{"compound": "PdTaNbS6", "system": "two-dimensional (2D) nanosheet, +1.5% uniaxial strain along a shortest lattice vector", "method": "DFT (PBE)", "transverse strain in the plane [%]": -0.216}
{"compound": "HfTiS2Se2", "system": "sheet, +2.4% uniaxial strain along a shortest lattice vector", "method": "DFT (PBE)", "transverse strain in the plane [%]": -0.504}
{"compound": "Hf2Se3S", "system": "two-dimensional (2D) nanosheet, +1.6% uniaxial strain along a shortest lattice vector", "method": "DFT (PBEsol)", "transverse strain in the plane [%]": -0.317}
{"compound": "In2SeS", "system": "two-dimensional (2D) nanosheet, +4.8% uniaxial strain along a shortest lattice vector", "method": "DFT (PBE)", "transverse strain in the plane [%]": -1.382}
{"compound": "Hf2ZrS4Se2", "system": "two-dimensional (2D) nanosheet, +1.6% uniaxial strain along a shortest lattice vector", "method": "DFT (r2SCAN)", "transverse strain in the plane [%]": -0.307}
{"compound": "Bi3SbSe6", "system": "two-dimensional (2D) nanosheet, +1% uniaxial strain in its plane, at right angles to a shortest lattice vector", "method": "DFT (PBEsol)", "transverse strain in the plane [%]": -0.269}
{"compound": "NbWReS6", "system": "two-dimensional (2D) nanosheet, +0.5% uniaxial strain in its plane, at right angles to a shortest lattice vector", "method": "DFT (PBE)", "transverse strain in the plane [%]": -0.120}
{"compound": "Bi2Br3I3", "system": "sheet, +1.2% uniaxial strain in its plane, at right angles to a shortest lattice vector", "method": "DFT (PBE)", "transverse strain in the plane [%]": -0.503}
{"compound": "TaSnS4", "system": "sheet, -1.5% uniaxial strain in its plane, at right angles to a shortest lattice vector", "method": "DFT (PBEsol)", "transverse strain in the plane [%]": 0.343}
{"compound": "V2MoO8", "system": "sheet, +0.5% uniaxial strain along a shortest lattice vector", "method": "DFT (r2SCAN)", "transverse strain in the plane [%]": -0.372}
{"compound": "ZrSnTe4", "system": "two-dimensional (2D) nanosheet, +2.4% uniaxial strain along a shortest lattice vector", "method": "DFT-LDA", "transverse strain in the plane [%]": -0.579}
{"compound": "HfSnS2Se2", "system": "two-dimensional (2D) nanosheet, -3% uniaxial strain in its plane, at right angles to a shortest lattice vector", "method": "DFT (PBE)", "transverse strain in the plane [%]": 1.209}
{"compound": "BiSb3Se2Te4", "system": "two-dimensional (2D) nanosheet, +1.6% uniaxial strain in its plane, at right angles to a shortest lattice vector", "method": "DFT (PBEsol)", "transverse strain in the plane [%]": -0.337}
{"compound": "MoO3", "system": "two-dimensional (2D) nanosheet, +0.5% uniaxial strain in its plane, at right angles to a shortest lattice vector", "method": "DFT (PBE)", "transverse strain in the plane [%]": -0.067}
{"compound": "TaWS4", "system": "two-dimensional (2D) nanosheet, +3% uniaxial strain along a shortest lattice vector", "method": "DFT (PBE)", "transverse strain in the plane [%]": -0.792}
{"compound": "As4Se4BrClI2", "system": "sheet, +0.75% uniaxial strain along a shortest lattice vector", "method": "DFT (PBEsol)", "transverse strain in the plane [%]": -0.510}
{"compound": "As2Te3", "system": "two-dimensional (2D) nanosheet, +1.5% uniaxial strain along a shortest lattice vector", "method": "DFT (PBEsol)", "transverse strain in the plane [%]": -0.693}
{"compound": "BiSb5Te9", "system": "two-dimensional (2D) nanosheet, +2% uniaxial strain in its plane, at right angles to a shortest lattice vector", "method": "DFT (PBE)", "transverse strain in the plane [%]": -0.442}
{"compound": "TiZr2S6", "system": "two-dimensional (2D) nanosheet, +2.4% uniaxial strain in its plane, at right angles to a shortest lattice vector", "method": "DFT (PBEsol)", "transverse strain in the plane [%]": -0.409}
{"compound": "GeSe", "system": "two-dimensional (2D) nanosheet, +2% uniaxial strain in its plane, at right angles to a shortest lattice vector", "method": "DFT (PBEsol)", "transverse strain in the plane [%]": -0.743}
{"compound": "TaWSe4", "system": "sheet, +2.4% uniaxial strain along a shortest lattice vector", "method": "DFT (PBE)", "transverse strain in the plane [%]": -0.619}
{"compound": "Ga4N3Cl3", "system": "two-dimensional (2D) nanosheet, +2% uniaxial strain along a shortest lattice vector", "method": "DFT-LDA", "transverse strain in the plane [%]": -0.805}
{"compound": "Sb4S3SeTe2", "system": "two-dimensional (2D) nanosheet, +2% uniaxial strain along a shortest lattice vector", "method": "DFT (PBEsol)", "transverse strain in the plane [%]": -0.564}
{"compound": "Mo3S4Te2", "system": "sheet, +1.6% uniaxial strain along a shortest lattice vector", "method": "DFT (PBEsol)", "transverse strain in the plane [%]": -0.354}